According to HSE06 hybrid DFT, NaLiSe (P4/nmm) has a formation energy of -1.3 eV/atom. According to HSE06 hybrid DFT, tetragonal NaKSeO$_{4}$ (I$\bar{4}$) has a formation energy of -1.4 eV/atom. At the GGA-PBEsol level, orthorhombic Rb$_{4}$HCl$_{3}$ (Cmmm) shows a formation energy of -1.5 eV/atom. According to r2SCAN meta-GGA, rhombohedral molybdenum selenide Mo$_{4}$Se$_{3}$ (R$\bar{3}$m) (remark: doubtful: it includes the strain energy of another functional's geometry) has a formation energy of 0.1 eV/atom. At the r2SCAN+rVV10 level, Zr2Ge (I4/mcm) shows a formation energy of -0.8 eV/atom. At the DFT-LDA level, monoclinic yttrium lead bismuth oxide YPb$_{2}$BiO$_{6}$ (C2/m) shows a formation energy of -2.0 eV/atom. At the r2SCAN meta-GGA level, rhombohedral RbZn$_{2}$BO$_{3}$Cl$_{2}$ (R32) shows a formation energy of -2.0 eV/atom. At the DFT-LDA level, rhombohedral magnesium bromide (MgBr$_{2}$) (R$\bar{3}$m) shows a formation energy of -1.9 eV/atom. Measurements on MgBr2 (hexagonal, P-3m1) find a formation enthalpy of -524.26 kJ/mol (298.15 K).